First-principles data

Q: What does DFT (PBEsol) give for Zr4NbCN4 in R3m (+3.6% biaxial strain in the (0001) plane)?
A: The calculated bandgap energy is 0.00 eV.

Task: estimate the MACE-MPA-0 (machine-learned potential) result for MnTiVO4 in Cm.
Answer: V/N 11.4 Å³/atom

Q: What does DFT (r2SCAN) give for Ba2GaSe in Cmcm (+1.5% shear strain between [100] and [001])?
A: The mean NN distance is 3.137 Å, the shortest bond length from Ba to its first coordination sphere is 3.275 Å and the distance from Ba to its farthest first-shell neighbor is 3.531 Å.

Task: estimate the MEAM (force field) result for VCo in Pm-3m (+3% uniaxial strain along [111], other dimensions held).
Answer: elastic strain energy 8.739 meV atom⁻¹ and longitudinal stress in uniaxial tension (+) or compression (−) 8.050 GPa

Task: estimate the SevenNet-l3i5 (machine-learned potential) result for La4Rh4InGa in C2/m.
Answer: V/N 23.1 Å³/atom

Q: What does B1WC give for Mg2RuH6 in Fm-3m (+2% uniaxial strain along [111])?
A: The calculated bandgap energy is 4.36 eV.

Task: estimate the hybrid DFT (HSE06) result for Mg2CdZnS4 in P3m1 (+1.2% biaxial strain in the (0001) plane).
Answer: V/N 23.0 Å³/atom

Task: estimate the hybrid DFT (HSE06) result for La2FeTe in R-3m.
Answer: polycrystalline shear wave velocity 1.816 km/s and θ_D^el 189.9 K

Q: What does hybrid DFT (HSE06) give for Ni3SbI3 in Pm?
A: The calculated bandgap energy is 0.00 eV.

Q: What does PET-OMat-S (machine-learned potential) give for Al8N4P2SbAs in Cm?
A: The lowest ω_opt(Γ) (< 0 if imaginary) is -74.45 cm-1.

Q: What does rVV10 give for Ca6SO2F6 in P-31m?
A: The calculated lowest direct bandgap is 4.080 eV.

Task: estimate the DFT (PBEsol) result for TiCu3 in Pm-3m.
Answer: V/N 12.8 Å³/atom

Q: What does HSE06+D3(BJ) give for RuI3 in P63/mcm (+3% shear strain between [0001] and [1-100])?
A: The calculated bandgap energy is 0.00 eV.

Task: estimate the DFT (LDA) result for TaRu2 in P6422.
Answer: DOS within ~0.2 eV of E_F 1.222 states/eV per atom

Q: What does PET-MAD-S 1.6 (machine-learned potential) give for ordered Ta0.5Nb0.5C in Pm?
A: The formation energy from the elements is -0.72 eV per atom.

Q: What does PET-OMat-S (machine-learned potential) give for HfTa2WC3 in R3m?
A: The bulk modulus B is 261 GPa.